## HfZr5C (space group Cm)
DFT-LDA results
remark: doubtful: it includes the strain energy of another functional's geometry
ΔH_f: -0.2 eV per atom

## TiIrCdAl (space group F-43m)
rVV10 results
ΔH_f: -0.4 eV per atom

## In2SnSe4 (space group C2/m)
r2SCAN meta-GGA results
ΔH_f: -0.6 eV per atom

## In5GaAsP3Sb2 (space group P1)
DFT (PBEsol) results
ΔH_f: -0.1 eV per atom

## VWS2Te2 (space group P3m1)
HSE06 hybrid DFT results
remark: doubtful: it includes the strain energy of another functional's geometry
ΔH_f: -0.6 eV per atom

## CdBi2Te2Se2 (space group C2)
DFT-LDA results
remark: doubtful: it includes the strain energy of another functional's geometry
ΔH_f: -0.2 eV per atom

## SrLiZn2Ga (space group Imm2)
r2SCAN+SOC results
ΔH_f: -0.2 eV per atom

## PbZn4Te3Se2 (space group C2/m)
DFT (PBEsol) results
ΔH_f: -0.3 eV per atom

## HfZrPt2S6Se2 (space group Cm)
revTPSS results
remark: doubtful: it includes the strain energy of another functional's geometry
ΔH_f: -0.9 eV per atom

## Sn2TiS3Se3 (space group R3)
r2SCAN+rVV10 results
ΔH_f: -0.8 eV per atom

## GaSb3N3As (space group P3m1)
BEEF-vdW results
ΔH_f: 0.4 eV per atom

## MgBiS2I (space group C2/m)
PET-MAD-S 1.6 (machine-learned potential) results
ΔH_f: -1.0 eV per atom

## WCu2In (space group P4/mmm)
r2SCAN meta-GGA results
ΔH_f: 0.3 eV per atom

## Au2InAlTe4 (space group I-4)
DFT (PBEsol) results
ΔH_f: -0.2 eV per atom

## Sc2Co3Pt (space group R-3m)
SevenNet-l3i5 (machine-learned potential) results
ΔH_f: -0.6 eV per atom

## PdPtH6 (space group R-3)
PET-MAD-S 1.6 (machine-learned potential) results
ΔH_f: 0.1 eV per atom

## CaHfTiPt2 (space group I-4m2)
r2SCAN+SOC results
ΔH_f: -0.9 eV per atom

## Cu3MoAs2 (space group P-4m2)
MS-B86bl results
ΔH_f: 0.0 eV per atom

## CaMgSi2Al (space group I-4m2)
MACE-MPA-0 (machine-learned potential) results
ΔH_f: -0.3 eV per atom

## Bi4SSe5 (space group C2/m)
r2SCAN meta-GGA results
ΔH_f: -0.4 eV per atom

## FeGa2S4 (space group P-42m)
HSE06 hybrid DFT results
remark: not the ground state
ΔH_f: -0.8 eV per atom

## CuV2O4 (space group Fd-3m)
r2SCAN+rVV10 results
remark: not the ground state
ΔH_f: -2.2 eV per atom

## Ca2Zn4B4ON (space group Cmmm)
BEEF-vdW results
ΔH_f: -0.4 eV per atom

## Cu7Si (space group Fm-3m)
TM results
ΔH_f: -0.1 eV per atom